Calculated properties

r2SCAN+rVV10 gives AlN(10-10), with one F on each top Al and one H on each top N, after replacing 6.5 N per nm² by 3 F each (lateral cell area of 0.93 nm²) (remark: a rebuilt layer, which a real surface needn't reach; from a provisional projection) a mean Al–N back-bond ICOHP on the unmodified surface (bonds that stay intact, surface Al later lifted and bonded to 3 added F) of -5.49 eV and an average ICOHP of the intact Al–N back bonds after modification for a lifted surface Al atom bonded to 3 added F of -5.20 eV.